First-principles data

Within HSE06, interstitial Mo in monoclinic HfO2 (P21/c) (net spin 2 μB at charge +4 and 1 μB at charge +3) (remark: the spin is unsure; an unsure charge correction) is found to have a transition level above valence band (+4/+3) of 1.92 eV and a transition level below conduction band (+4/+3) of 3.80 eV.
Within r²SCAN + a Boltzmann-Landauer line model, a polycrystalline fcc Ir interconnect line with no liner (trench twice as deep as wide, 295 K, diffuse walls, grains as long as the conductor is wide) (remark: not checked against measurements; some of the line model's inputs missed their lab checks; the functionals differ widely on the bulk resistivity) is found to have a total resistivity (8 nm wide trench) of 15.6 μΩ cm, a total resistivity (10 nm wide trench) of 13.4 μΩ cm, a total resistivity (15 nm wide trench) of 10.4 μΩ cm, a total resistivity (20 nm wide trench) of 8.96 μΩ cm and a total resistivity (50 nm wide trench) of 6.35 μΩ cm.